Simulation summary

Calculations on AgSbH5F [I4mm, tetragonal] with SevenNet-0 (machine-learned potential) (remark: doubtful: the cell and its end members may not have kept one structure) yield an energy relative to the composition-weighted average of AgSbF6 and AgSbH6 in their Fm-3m forms of 37.40 meV atom⁻¹.